BaCoIrGe2 in I-4m2, 193Ir Mössbauer spectroscopy by r²SCAN => quadrupole splitting (Ir) 1.60 mm/s, field gradient Vzz (Ir) 10.3 ×10²¹ V/m², field gradient's asymmetry (Ir) 0.09
CaBi2TiO6 in R3 by r²SCAN => rms displacement at 298 K (O, c) 0.104 Å, rms displacement at 298 K (O, perpendicular to c) 0.106 Å
Zr6Pt7Al16 in Fm-3m by r²SCAN => lowest plasmon 17.53 eV
IrZn2Al in I4/mmm by r²SCAN => field gradient Vzz (Ir) -16.0 ×10²¹ V/m², field gradient's asymmetry (Ir) 0.00, quadrupole coupling size (Ir) 315 MHz, highest NQR line (Ir) 157 MHz
BaZn2(AsO4)2 in P21/c, fluorine at the oxygen position (F_O), site 4e at 0.44 0.64 0.62, in the growth that favours it most by r2SCAN with HSE06 band edges => formation energy with Fermi level in mid gap 0.75 eV
MnOs2O8 in P-1, 189Os Mössbauer spectroscopy by r2SCAN+rVV10 => quadrupole coupling (Os) -10.77 mm/s, field gradient Vzz (Os) -15.1 ×10²¹ V/m², field gradient's asymmetry (Os) 0.34
bilayer with MoSe2 on top of BiTeBr by r2SCAN+rVV10 (remark: unreliable, as it has next to no gap) => interface dipole -0.025 eV
Sr2RhN in P4/mmm by r2SCAN+rVV10 => states at the Fermi level per eV per atom of its element (Sr 4d) 0.48, states at the Fermi level per eV per atom of its element (Rh 4d) 0.39, states at the Fermi level per eV per atom of its element (N 2p) 0.20